Simulation summary

Compound & Space group & System & Functional & Result \\
\hline
Ca$_{4}$Pd$_{2}$N & No. 139 & N$_\text{i}^{0}$, 35-atom host supercell & DFT-LDA & density of states N(E) averaged over approximately E$_{F}$ ± 0.4 eV 0.346 states/eV per atom \\
Ca$_{2}$Cu$_{3}$Ge & No. 194 & - & DFT (PBEsol) & density of states N(E) averaged over approximately E$_{F}$ ± 0.4 eV 0.410 states/eV per atom; shear modulus (VRH average) 44.05 GPa; Hill Young's modulus E$_{H}$ 111.1 GPa; second-order elastic constant C$_{11}$ 140.3 GPa; second-order elastic constant C$_{12}$ 50.22 GPa; second-order elastic constant C$_{13}$ 40.18 GPa \\